Simulation summary

When Sc2CuS3Se (P-6m2) is calculated with PBEsol (remark: doubtful: it includes the strain energy of another functional's geometry), the formation energy from the elements is -1.29 eV atom⁻¹.

When ScAgOS (I-4m2) is calculated with SevenNet-l3i5 (machine-learned potential), the formation energy from the elements is -1.41 eV atom⁻¹.

We ran PET-OMat-S (machine-learned potential) on WNiAl10 intermetallic (P312) and found that its formation energy from the elements is -0.11 eV atom⁻¹.

We ran MACE-MPA-0 (machine-learned potential) on Al5N2P3 (Imm2) and found that its formation energy from the elements is -0.77 eV atom⁻¹.

When the calcium manganese oxide Ca3Mn2O8 (R-3m) is calculated with SCAN (remark: doubtful: it includes the strain energy of another functional's geometry), the formation energy from the elements is -2.54 eV atom⁻¹.

When the platinum cobalt nickel boride PtCoNi2B2 (Fmm2) is calculated with LDA (remark: doubtful: it includes the strain energy of another functional's geometry), the formation energy from the elements is -0.23 eV atom⁻¹.

When Hf2NbSiO8 (Cmm2) is calculated with MACE-MPA-0 (machine-learned potential), the formation energy from the elements is -3.11 eV atom⁻¹.

When La2ScBiO6 (Fm-3m) is calculated with MACE-MPA-0 (machine-learned potential), the formation energy from the elements is -2.59 eV atom⁻¹.

When the cobalt nickel carbide CoNiC4 (R-3m) is calculated with PET-OMat-S (machine-learned potential), the formation energy from the elements is 1.69 eV atom⁻¹.

When Hf2ZrGe2O10 (R3m) is calculated with r²SCAN, the formation energy from the elements is -2.69 eV atom⁻¹.

We ran PBE on the titanium molybdenum nitride TiMoN2 (P-3m1) and found that its formation energy from the elements is -0.92 eV atom⁻¹.

When Ga6Sb5Bi (P-4m2) is calculated with r²SCAN, the formation energy from the elements is -0.19 eV atom⁻¹.

We ran PBE+U on Eu2SnP2 (Ibam) and found that its formation energy from the elements is -0.64 eV atom⁻¹.

We ran MACE-MPA-0+D3(BJ) (machine-learned potential) on GeHf2O6 (C2) and found that its formation energy from the elements is -2.95 eV atom⁻¹.

When MnFe2CoNi8 (C2/m) is calculated with RPBE (remark: doubtful: it includes the strain energy of another functional's geometry), the formation energy from the elements is -0.10 eV atom⁻¹.

When 2H-GeC (initial structure: wurtzite) is calculated with r²SCAN, the formation energy from the elements is 0.32 eV atom⁻¹.